Simulation summary

- a Ge dangling bond (backed by two Si and one Ge) with added Cl near the interface of SiO2 on relaxed Si0.5Ge0.5(001), 0.9 Å into the Si0.5Ge0.5 from interface 1: HSE06 (remark: one site in one model; shallow levels aren't counted; a lower structure may be missing) stable charge from the valence band maximum to the conduction band minimum of Si<sub>0.5</sub>Ge<sub>0.5</sub> 0.00 e